Calculated properties

O-covered (3.8 per nm²) rearranged C54-TiSi2(001), starting from the bare surface, in-plane supercell area: 1.57 nm2 | rev-vdW-DF2//r2SCAN+rVV10 (remark: a rebuilt layer, which a real surface needn't reach) | work function: 4.64 eV | change in work function from the unmodified surface: 0.06 eV
third intermediate in the aqueous cleavage of the Si-N bond of Si(NH2)F2-N(SiH3)2 (a cluster model of silicon nitride) by HO2⁻ (keeping its O-O bond), 3 further explicit waters, etchant at 1 mol/L, associative path; at this point: adduct | B3LYP-D4/C-PCM | Si-N distance (bond to the leaving group): 1.804 Å
wurtzite GaN, vacancy–Cd defect pair (Vac_N–Cd_Ga), charge +1, spin 1/2, about Cs symmetry, nucleus: N with 4 Ga at 1.90 to 1.97 Å, 3.65 Å from the atom with the most spin, mean of 2 alike | HSE (remark: this charge is never the stable one) | net p spin on the atom (in its PAW sphere): 0.021 electrons
bare Ru(0001), band of the bend of CH bonded to two C and Ru (mixed with the C-C stretch of CH bonded to two C and Ru; the 2nd highest in wavenumber of 7 such; 2 modes per cell) at the reacting site after the step C5H5* → C5H4* + H* (earlier: Cp is adsorbed alone), 1.0 nm² cell | GGA-PBEsol (remark: such values missed their lab check in r2SCAN+rVV10; the product may have lower forms) | harmonic wavenumber (intensity-weighted mean): 1200 cm-1
amorphous TiSi2O6, one Ar atom, at one cell's lowest site, centred 2.72 Å from the nearest atom of the undisturbed glass, closest contact Ar to O 2.95 Å | r2SCAN on r2SCAN+rVV10 geometries (remark: not checked against measurements; a learned potential made the glass; bonds of the glass change; counted from a lower form of the glass) | solution energy (from the free gas, negative if bound): 0.20 eV
interstitially dissolved H at the Σ5 (310)[001] symmetric tilt GB of fcc Cu, 40-site bicrystal (narrowest width 3.6 Å, GBs 12 Å apart) with one H per 0.20 nm² of GB, stretched normal to the GB plane at 0 K with the lateral cell vectors frozen | r²SCAN (remark: not checked against measurements; usually a few % past an instability) | ideal tensile strength (the highest normal stress): 15.3 GPa
V_Ge close to the interface between pseudomorphic Ge and Si(001), 5.1 Å deep on the Ge side of interface 1, 4 Ge bonds at the site | r²SCAN (remark: one site in one model; the same calculation in HSE06 missed its lab check) | transition level above valence band of Ge (-1/-2): 0.08 eV
the first intermediate in the aqueous cleavage of the Si-Si bond of Si(OH)3-SiH2SiH3 (a cluster model of silicon) by HF, 3 further explicit waters, etchant at 1 mol/L, associative path; at this point: adduct | B3LYP-D4/C-PCM | Si-Si distance (bond to the leaving group): 2.353 Å | Si-F distance (new bond): 1.760 Å | angle between the new bond and the bond to the leaving group: 89 degrees
amorphous SiO2 surface carrying 4.1 × 10¹⁴ OH/cm², band of the Si-O stretch of OH bonded to Si (the lower in wavenumber of 2 such; one mode per cell) at the reacting site after the step O-H* + SiMe3(NMe2) → O-SiMe2(NMe2)* + CH4, slab model with a cell area of 1.5 nm² | r2SCAN+rVV10 (remark: not checked against measurements; one small patch, and a learned potential made the glass; noisy force constants; the product may have lower forms) | infrared intensity (per cell, field normal to the surface): 6.8 km/mol
bare a-Al2O3, etch step *AlF + HF(g) → *AlF-F + H (on 1 O) (HF splitting its H-F bond; once the site has reacted with 1 HF), at a site with one Al that starts bonded to F at 1.66, O at 1.71, O at 1.79 and O at 1.83 Å, 1.11 nm² cell | HSE06-D3(BJ)//r2SCAN+rVV10 (remark: one patch of a glass that a learned potential made) | calculated gap of the thin slab with its surface states (before the step): 5.47 eV | highest occupied level of the slab (before the step, relative to vacuum): -8.33 eV | lowest unoccupied level of the slab (before the step, relative to vacuum): -2.86 eV | calculated gap of the thin slab with its surface states (at the transition state): 5.50 eV | calculated gap of the thin slab with its surface states (with the products adsorbed): 5.48 eV
Na/B co-substituted wurtzite ZnO with cation-site fractions of 8.33% Na and 8.33% B, fully relaxed, single Zn40Na4B4O48 SQS, single domain | LDA (remark: not checked against measurements) | piezoelectric constant e33: 1.52 C/m² | piezoelectric constant e31: -0.46 C/m² | piezoelectric constant e15: -0.47 C/m² | piezoelectric constant e31,f of a clamped film: -1.24 C/m²
bare Al(111), band of the bend of CH bonded to two C and Ru (mixed with the bend of CH bonded to two C; the 2nd highest in wavenumber of 6 such; one mode per cell) at the reacting site after the step RuCp2 → Ru(C5H5)* + C5H5*, 1.1 nm² cell | GGA-PBEsol (remark: such values missed their lab check in r2SCAN+rVV10; the product may have lower forms) | harmonic wavenumber: 1221 cm-1
4H-CSi, pair made of vanadium at the Si position and S at the C position, 4H polytype, charge +2, spin 1/2, on the quasi-cubic site of C and the quasi-cubic site of Si, about Cs symmetry, nucleus: S with 3 Si at 2.19 to 2.20 Å and 1 V at 2.38 Å, part of the defect, 2.38 Å from the atom with the most spin | HSE | quadrupole coupling eQVzz/h of ³³S: 4.21 MHz | field-gradient asymmetry η: 0.09 | net spin on the atom (in its Voronoi cell): 0.001 electrons | net s spin on the atom (in its PAW sphere): -0.002 electrons | net p spin on the atom (in its PAW sphere): -0.009 electrons | net d spin on the atom (in its PAW sphere): 0.004 electrons
monoclinic (P21/c) Hf0.5Zr0.5O2 with La on 9.38% of the cation sites and V on 9.38% of the cation sites, stress-free, one quasi-random Hf13Zr13La3V3O64 cell | LDA (remark: not checked against measurements) | mean optical permittivity: 5.55
bilayer of a-Al2O3 on top of a-In3GaZn2O8, Al atom (bonded to 4 O at 1.73 to 1.85 Å; 2.1 Å from the defect's centre; 5.1 Å into the amorphous Al2O3 from the interface) at an O vacancy (charge +2; 5.2 Å into the amorphous Al2O3 from the interface) in a stack | r2SCAN ΔSCF on HSE06 geometries (remark: atoms' shifts narrowly missed their lab check; one small model of the interface; includes a wider rearrangement of the stack; the frozen core made Al's shifts 12% off in test molecules; not converged with the cell's size) | core-level Al 2p binding-energy shift (relative to the mean line inside the amorphous Al2O3 without the defect): 0.62 eV
gaseous In(PH3), name: (phosphine)indium | G0W0@ωB97X-D3(BJ)//ωB97X-D3(BJ) (remark: not checked against measurements) | binding energy of occupied level 7 (counted from the highest, with levels of like energy grouped): 21.4 eV | binding energy of occupied level 8 (counted from the highest, with levels of like energy grouped): 23.5 eV
an O vacancy near the interface of amorphous Al2O3 on amorphous InGa3Zn2O8, 2.0 Å into the amorphous Al2O3 from interface 1 | TASK (remark: one site in one model; one charge is only metastable; the defect moves or rebonds away from this site; an unsure charge correction; a lower structure may be missing; the same calculation in HSE06 missed its lab check) | transition level above valence band of amorphous InGa3Zn2O8 (+2/+1): 3.90 eV | transition level above valence band of amorphous InGa3Zn2O8 (+2/0): 2.84 eV
Co at the Σ3 (112) symmetric tilt boundary with a [1-10] tilt axis in fcc rhodium, substitutional at Rh site, 5.65 solute atoms/nm² | LDA + Landauer transport (remark: the same calculation in r2SCAN missed its lab check on pure metals' clean boundaries; the functionals differ widely on the added resistance; what a magnetic solute adds depends strongly on the functional; may not be converged) | specific resistance of one spin channel alone (spin up): 0.765 fΩ m² | specific resistance of one spin channel alone (spin down): 0.843 fΩ m²
a-In-Zn-O (cation ratio In:Zn = 1:2), O atom (bonded to 1 In and 3 Zn; 4.00 Å from the defect) at an O vacancy holding one H (charge -1; as H on metal; the missing O was bonded to 2 In and 2 Zn; nearest metals Zn at 1.9 Å, In at 1.9 Å, Zn at 2.4 Å, In at 2.6 Å and Zn at 3.0 Å) | HSE06 on r2SCAN geometries (remark: such values missed their lab check; a learned potential made the glass; it may ionize in a larger cell; metals trap two of the electrons, and in HSE06 such forms are almost never as stable as charge +1) | quadrupole coupling C_Q of ¹⁷O: -1.89 MHz
CH4* → CH3* + H* elementary reaction on Si-terminated NbSi2 ((10-12) facet) with a CH3 precoverage of 7.8 per nm², periodic surface cell of 1.53 square nanometres | RPBE//rev-vdW-DF2 (remark: not checked against measurements; the surface itself rearranges; the layer rearranges into a higher form than its reference, and a lower one may exist; may include a further rebuilding of the surface) | reaction energy (each species adsorbed separately): 0.73 eV
In-Ga-Zn oxide (amorphous, 1:1:4 metal atomic ratio), Zn atom (bonded to 4 O and 1 H; to 5 O without the defect; 1.69 Å from the defect) at an O vacancy holding one H (charge -1; as H on metal; the missing O was bonded to 1 Ga and 2 Zn; nearest metals Ga at 1.6 Å, Zn at 1.7 Å, Zn at 2.3 Å, Zn at 3.1 Å and Zn at 3.2 Å) | HSE06 on r2SCAN geometries (remark: such values missed their lab check; a learned potential made the glass; metals trap two of the electrons, and in HSE06 such forms are almost never as stable as charge +1) | quadrupole coupling C_Q of ⁶⁷Zn: -27.9 MHz
a-In-Ga-O (cation ratio In:Ga = 1:5), O atom (bonded to 3 Ga; 3.61 Å from the defect) at interstitial H (charge -1; as H on metal; nearest metals Ga at 1.6 Å, Ga at 2.3 Å, Ga at 2.4 Å, Ga at 2.9 Å and In at 3.2 Å) | LAK on r2SCAN geometries (remark: such values missed their lab check; a learned potential made the glass; usually not the lowest form at this charge) | quadrupole coupling C_Q of ¹⁷O: 5.97 MHz
Ag→Ni substitution (Ag in place of Ni) at the Σ3 (111)[1-10] symmetric tilt GB in CsCl-structure NiAl, solute swapped for a Ni atom 2.6 Å from the plane of the boundary, one per 0.57 nm² of boundary area | r²SCAN (remark: not checked against measurements) | segregation energy from a substitutional site in bulk NiAl (negative if bound): -0.13 eV
In-Ga-Zn oxide (amorphous, 3:2:1 metal atomic ratio), O atom (bonded to 1 In, 1 Ga and 2 Zn at 1.88 to 2.38 Å), pristine, quenched model 6 | r²SCAN (remark: such values missed their lab check; a learned potential made the glass) | quadrupole coupling C_Q of ¹⁷O: -3.08 MHz | field-gradient asymmetry η: 0.45
fluorinated monoclinic ZrO2(-111) at a coverage of 18.0 F nm⁻², recoil ejection of F from the surface, 1.33 nm² slab at 0 K, outermost F with 1 bond to substrate Zr, launched at 7.175 eV along the outward normal, single run | r2SCAN molecular dynamics | rise of the F (at 6.56 fs): 0.54 Å | rise of the F (at 14.32 fs): 1.07 Å | rise of the F (at 22.14 fs): 1.50 Å | rise of the F (at 33.57 fs): 2.03 Å | rise of the F (at 47.31 fs): 2.55 Å | rise of the F (at 62.81 fs): 3.07 Å
monoclinic β polymorph of Ga2O3 (C2/m) with Ga-site P doping (site fraction 4.17%, dopant density 1.6×10²¹/cm³), uncharged dopants in a regular array, each next to 4 oxygen atoms, r2SCAN lattice as before doping, mirror-only site symmetry, SOC ignored | r²SCAN (remark: not checked against measurements; another form is close in energy, and other methods may prefer it) | calculated mean energy of the impurity band in the gap (above the valence band edge): 2.42 eV | calculated bottom of the impurity band in the gap (above the valence band edge): 2.08 eV | calculated top of the impurity band in the gap (above the valence band edge): 2.50 eV | filling of the impurity band in the gap: 100 % | share on P of the impurity band in the gap: 33 % | share on P's neighbors of the impurity band in the gap: 44 %
HfO2 (Pca21), F on O's site next to Y on Hf's site, charge -1, spin 1/2, on the O site with 3 Hf at a mean 2.10 Å, about C1 symmetry, nucleus: Y with 7 O at 2.14 to 2.91 Å and 1 F at 2.36 Å, part of the defect, 3.88 Å from the atom with the most spin | PBEsol on HSE06 geometries (remark: this charge is never the stable one; the electron may be partly the host's own) | net spin on the atom (in its Voronoi cell): 0.003 electrons
GaP(110), otherwise clean, reaction H2(g) + CH3* → H* + CH4(g) (exchange with a surface group; the molecule's H atom bonds to the surface group's C atom, and the rest of the molecule stays on the surface) at a surface Ga atom, next to one H-capped P atom, supercell area 1.25 nm² | r2SCAN+rVV10 (remark: not checked against measurements; a state may be no true minimum) | activation barrier (from the adsorbed state): 1.28 eV | overall barrier (largest rise from any state to a later one, desorption included): 1.28 eV
Ag3Sn (Pmmn), cleavage on the (001) plane, D0a structure, axes b < c < a, cut between atomic planes 1.75 Å apart, with Ag and Sn outermost on both sides | r²SCAN | traction (at a rigid opening of 1.4 Å): 5.21 GPa | traction (at a rigid opening of 1.9 Å): 3.06 GPa | traction (at a rigid opening of 2.6 Å): 1.36 GPa | traction (at a rigid opening of 3.6 Å): 0.53 GPa
Ag in place of one Sc atom in the top plane of the Sc-terminated ScSi(010) surface, axes c < a < b | BEEF-vdW on rescaled rev-vdW-DF2 geometries (remark: the same calculation in rev-vdW-DF2 missed its lab check on pure metals) | substitution energy (Ag taken from solid Ag, Sc returned to solid Sc): 1.89 eV | segregation energy (from the like site 4.8 Å deep, negative if this site is favored): -0.63 eV
In-Ga-Zn oxide (amorphous, 5:1:6 metal atomic ratio), O atom (bonded to 2 In and 2 Zn; 3.01 Å from the defect) at an O vacancy with one H 2.7 Å away (charge -1; as H on metal; the missing O was bonded to 1 In and 3 Zn; the metals nearest to the vacant site are Zn at 1.6 Å, Zn at 1.8 Å, In at 2.0 Å, Zn at 2.2 Å and Zn at 3.1 Å) | LAK on r2SCAN geometries (remark: such values missed their lab check; a learned potential made the glass; it may ionize in a larger cell; metals trap two of the electrons, and in HSE06 such forms are almost never as stable as charge +1) | quadrupole coupling C_Q of ¹⁷O: 1.93 MHz
quartz-type GeO2, N–N defect pair (N_O–N_O), charge -1, spin 1/2, about C1 symmetry, nucleus: O with 2 Ge at 1.74 to 1.76 Å, 2.88 Å from the atom with the most spin | HSE (remark: this charge is never the stable one) | isotropic ¹⁷O hyperfine coupling a: -4.62 MHz | axial ¹⁷O hyperfine coupling b (A∥ = a + 2b): -1.08 MHz | quadrupole coupling eQVzz/h of ¹⁷O: -7.42 MHz | field-gradient asymmetry η: 0.60 | net spin on the atom (in its Voronoi cell): 0.005 electrons | net s spin on the atom (in its PAW sphere): 0.001 electrons